At the r2SCAN+SOC level, Pt8Sb (I4/mmm) shows a density of states within about 0.2 eV of the Fermi level of 0.942 states/eV per atom.